PrGeBO<sub>5</sub> (P3<sub>1</sub>) was studied in DFT (r2SCAN) (remark: 4f moments left out), where its net magnetic moment equals 0.00 μB/atom.
LiCu<sub>4</sub>Mg<sub>5</sub>S<sub>5</sub>O<sub>20</sub>F<sub>5</sub> (P-1) was studied in DFT (r2SCAN), where its density equals 3.43 g/cm³ and its energy above competing phases equals 67 meV/atom.